Calculated properties

Q: What does PBE+D3 give for CdHgBr4 (P-4m2)?
A: The atomic volume is 33.9 Å3/atom.

Q: What does LDA give for tetragonal ordered FeS0.5Se0.5 (P4mm, tetragonal) (remark: doubtful)?
A: The atomic volume is 16.3 Å3/atom.

Task: estimate the PBE result for cubic BCr4Ni2 (Fd-3m, cubic).
Answer: atomic volume 10.8 Å3/atom

Task: estimate the PBE result for monoclinic ordered Zr0.75Ti0.25Si (Pm, monoclinic).
Answer: atomic volume 17.1 Å3/atom

Task: estimate the PBE result for cubic Mn7Si6Tb4 (Im-3m, cubic).
Answer: atomic volume 16.7 Å3/atom

Task: estimate the PBE result for hexagonal AlC2CdTi4 (P-6m2, hexagonal).
Answer: atomic volume 14.6 Å3/atom

Task: estimate the PBEsol result for monoclinic AsGa4PSb2 (Cm, monoclinic).
Answer: atomic volume 24.7 Å3/atom

Task: estimate the PBE result for monoclinic Fe3Mn (C2/m, monoclinic).
Answer: atomic volume 10.3 Å3/atom